According to harmonic transition-state theory on RPBE//rev-vdW-DF2, the H-transfer step from adsorbed CHCHCHC to the Ru(10-11) surface, CHCHCHC* → CCHCHC* + H* has a log10 of the forward rate constant in s⁻¹ at 200 °C of 9.7, a log10 of the forward rate constant in s⁻¹ at 300 °C of 10.3, a log10 of the forward rate constant in s⁻¹ at 400 °C of 10.8 and a common logarithm of the rate constant of the back reaction in s⁻¹ per site, at 300 °C and unit coverages of 6.2.
At the harmonic transition-state theory on r2SCAN+rVV10//rev-vdW-DF2 level, the reaction N2H4* → 2 NH2* on Mo(110) precovered with 1.1 PhEt per nm² (1.75 nm² cell, PhEt: ethylbenzene) (remark: the same calculation in rev-vdW-DF2 missed its lab check on clean surfaces' barriers) shows a log10 of the forward rate constant in s⁻¹ at 200 °C of 9.8, a log10 of the forward rate constant in s⁻¹ at 300 °C of 10.5, a log10 of the forward rate constant in s⁻¹ at 400 °C of 11.0 and a common logarithm of the rate constant of the back reaction in s⁻¹ per site, at 300 °C and unit coverages of -15.9.